Crystal & Space group & System & Method & Remark & Result \\
\hline
gaseous PtCl2(tmeda) & - & name: dichloro(tetramethylethylenediamine)platinum & ωB97X-D3(BJ) & - & distance between the central Pt atom and a coordinating Cl atom 2.283 Å; distance between the central Pt atom and a coordinating N atom 2.105 Å; angle subtended at Pt by two Cl atoms 92 degrees; min ∠Cl-Pt-N 91 degrees; θ$_{max}$(Cl–Pt–N) 176 degrees; angle subtended at Pt by two N atoms 86 degrees \\
amorphous indium gallium zinc oxide with an atomic ratio of In:Ga:Zn = 2:1:2 & - & O atom (bonded to 2 In, 1 Ga and 1 Zn; 3.59 Å from the defect) at an O vacancy (charge +2; the missing O was bonded to 2 In, 1 Ga and 1 Zn; nearest metals Ga at 1.6 Å, Zn at 2.1 Å, In at 2.6 Å, In at 2.8 Å and Zn at 3.4 Å) & r2SCAN meta-GGA & not checked against measurements; a learned potential made the glass; without the cell's charged background, about 0.2 eV higher per unit of positive charge; with the core hole its sign may differ & initial-state oxygen 1s core-electron binding energy minus its mean value in the film without defects 0.55 eV; O 1s BE shift (initial state only, same atom, defective minus pristine) 0.06 eV \\
a-GaZnO (Ga:Zn = 1:1) & - & Zn atom (bonded to 4 O; 2.85 Å from the defect) at interstitial H (charge -1; as a hydroxyl; nearest metals Zn at 2.3 Å, Zn at 2.4 Å, Ga at 2.6 Å, Zn at 2.9 Å and Ga at 2.9 Å) & r2SCAN meta-GGA & not checked against measurements; a learned potential made the glass; metals trap two of the electrons; includes a lasting rearrangement of the glass; without the cell's charged background, about 0.2 eV higher per unit of positive charge; with the core hole its sign may differ & initial-state zinc 1s core-electron binding energy minus its mean value in the film without defects -0.09 eV; Zn 1s BE shift (initial state only, same atom, defective minus pristine) 0.00 eV \\
(101) face of α-cristobalite (SiO$_2$) bearing 4.9 single silanols (≡Si–OH) per square nanometre & - & reaction Al-O-H* + SiH(NMe2)3 → Al-O-SiH(NMe2)2* + HNMe2 (next cycle's ligand exchange; following O-H* + AlMe3 → O-AlMe2* + CH4 and then O-AlMe2* + H2O → O-AlMe(OH)* + CH4 and then O-AlMe(OH)* + H2O → O-Al(OH)2* + CH4; the grafted Al is bonded to one O and one OH of the surface), cell area 1.63 nm² & HSE06-D3(BJ)//r²SCAN+rVV10 & not checked against measurements; the starting surface has a lower form & reactant E$_{ad}$ (negative for exothermic adsorption) -1.12 eV; reaction energy from separated reactants to separated products -0.95 eV; reaction energy from separated reactants to separated products at the most favorable site found -1.48 eV; energy change on going from infinitely separated reactants to surface-bound products, before any desorb -1.36 eV; gaseous product desorption energy 0.41 eV \\
ZnTe (F-43m) with Br replacing 3.12% of the Te atoms (5.6×10²⁰ cm⁻³) & - & periodic doping, neutral charge state, lattice vectors held at pristine r2SCAN+rVV10 values, SOC off & LAK on r²SCAN geometries & not checked against measurements & height of the L valley above the bottom of the conduction band in the pure host 0.255 eV; doping shift ΔE$_L$ − ΔE$_c$ of the CB valley at L relative to the band edge 0.214 eV \\
m-HfO$_2$ & - & complex formed by Hf-site Ca and O-site N, ground-state configuration in each charge state & HSE06 hybrid DFT & the supercell may bias an open shell's anisotropy; not checked against measurements & strain derivative of the defect formation energy, dE_f/dε, for biaxial tension in the (001) plane, q = +2, E$_F$ at the VBM -201 meV/%; ∂E$_{form}$/∂ε for [100] uniaxial loading with free lateral relaxation, tensile strain positive, charge +2, Fermi energy at the VBM -43 meV/% \\
pristine W(110) & - & band of the symmetric W-C stretch of C bonded to O and three W (mixed with the skeletal bend at C bonded to O and three W; one mode per cell) at the reacting site after the step Ru(dmbd)(CO)3 → Ru(dmbd)(CO)2* + CO* (dmbd = 2,3-dimethylbutadiene), 1.1 nm² surface cell & rev-vdW-DF2 & such values missed their lab check in r2SCAN+rVV10; the product may have lower forms & harmonic frequency 521 1/cm \\
dissociation of adsorbed Si$_3$H$_8$ into adsorbed SiH$_3$SiH$_2$ and SiH$_3$ on Si-terminated NiSi$_2$(111) with 15.6 preadsorbed Ni atoms per nm² & - & supercell area of 1.15 nm² & optB88-vdW//rev-vdW-DF2 & the same calculation in rev-vdW-DF2 missed its lab check on clean surfaces' barriers; an adsorbate has partly split; it may split as it lands; the barrier may be far too high, as the path may not begin at the reactant's lowest pose; the saddle is mainly another motion than the bond's breaking & activation energy from the adsorbed reactant 0.77 eV \\
ZB InP & - & complex formed by P-site C and a P-on-In antisite defect, charge 0, spin 1/2, about Cs symmetry, nucleus: P with 1 P at 2.37 Å and 3 In at 2.60 to 2.67 Å, 3.8 Å from the atom with the most spin, mean of 2 alike & PBEsol on HSE06 geometries & the isotropic part lacks core polarization; in a test radical the isotropic part was over 25% off the all-electron value & isotropic ³¹P hyperfine coupling constant 177 MHz; axial hyperfine parameter b of phosphorus-31 (with A∥ = a + 2b) 18.1 MHz \\
silicon (100)-(2×1) surface with one NH$_2$ group and one hydrogen atom per dimer and the groups lined up on one side of the row & - & band of the Si-N stretch of NH2 bonded to Si (2 modes per cell) at the reacting site after the step N-H* + SiMe3(NMe2) → N-SiMe3* + HNMe2, 1.2 nm² surface cell & GGA-PBEsol & not checked against measurements; the product may have lower forms; rough, from few k-points & integrated IR absorption intensity per cell, summed over both in-plane polarisations 44 km/mol \\
ordered Mg$_{0.75}$Cd$_{0.25}$Te & P$\bar{4}$3m, #215 & Cd-site vanadium, ordered alloy & DD-RSH-CAM & - & r$_{min}$(V–Te), charge state q = +1 2.70 Å; V displacement from the ideal lattice site, charge state +1 0.01 Å; r$_{min}$(V–Te), charge state q = 0 2.81 Å; V displacement from the ideal lattice site, charge state 0 0.14 Å \\
Dy2O3 & Ia-3 & interstitial N, in the growth that favours it most, with chemical potentials relative to the elements of -1.03 eV for N & r²SCAN with HSE06 band edges & a lower state may be missing; the guest's 4f shell is frozen; not checked against measurements & formation energy at the VBM for charge state +3 0.32 eV; formation energy at the VBM for charge state +2 1.06 eV \\